DFT results

Task: estimate the r²SCAN on HSE06 geometries result for the N_O–Mg_Al center in alpha-aluminum(III) oxide (R-3c, No. 167) (charge state 0, total spin 1, approximate point group C1) (remark: such values missed their lab check; not corrected for spin contamination).
Answer: spin-spin contribution to the zero-field splitting D 41123 MHz and magnitude of the zero-field splitting parameter E (spin-spin contribution only) 582 MHz